Computed values

Compound  Symmetry  Method  Energy of mixing ΔE_mix (reference states: Hf3TiTe8 and Zr3TiTe8, both in space group P2/m) [meV per atom]
TiZr2HfTe8  P2/m, #10  PBE+D3(BJ)  0.757
TiZrHf2Te8  P2/m, #10  optB88-vdW  -0.461